Simulation summary

rigid-ion Morse (force field) run on cubic CaSiO3 perovskite, [001] axis strained uniaxially by +1% finished: min. optical phonon freq. at Γ (imag. as negative) = 231.6 cm-1